DFT results

At the OFR2 level, V substituting for Ta (site 1 of 2) in Hf3Ta2NbC6 (P3m1) (1 in 6) (remark: doubtful: it includes the strain energy of another functional's geometry) shows a substitutional energy of 0.72 eV.
At the DFT (r2SCAN) level, a Sn atom occupying a Sb lattice site in MgCuSb (Cmc2_1, orthorhombic) (on 1 of 8 sublattice sites) shows a substitutional energy of 0.32 eV.
According to DFT (PBEsol), an Ir atom occupying a Co lattice site (next to 12 Co) in Co7Al (Fm-3m, cubic) (on 1 of 28 sublattice sites) has a substitutional energy of -0.29 eV.
According to DFT (r2SCAN), a Mo atom occupying a Ti lattice site (8-fold site) in Ti5Rh3 (P6_3/mcm, hexagonal) (on 1 of 20 sublattice sites) has a substitutional energy of 0.68 eV.
At the r2SCAN+rVV10 level, a Cd atom occupying an Al lattice site in ScAu2Al (Fm-3m, cubic) (on 1 of 8 sublattice sites) shows a substitutional energy of 0.29 eV.
At the GAM level, an O atom occupying a F lattice site (2-fold site) in Rb2TiF5 (P4/mmm, tetragonal) (on 1 of 20 sublattice sites) (remark: doubtful: it includes the strain energy of another functional's geometry) shows a substitutional energy of 0.12 eV.
According to r2SCAN+rVV10, a S atom occupying an O lattice site in H2Cu3O2F4 (P2_1/c, monoclinic) (on 1 of 8 sublattice sites) (remark: not the ground state; doubtful: it includes the strain energy of another functional's geometry) has a substitutional energy of 2.74 eV.
At the DFT (PBEsol) level, a Si atom occupying a C lattice site in YRhBC (P4/nmm, tetragonal) (on 1 of 8 sublattice sites) (remark: doubtful) shows a substitutional energy of -0.06 eV.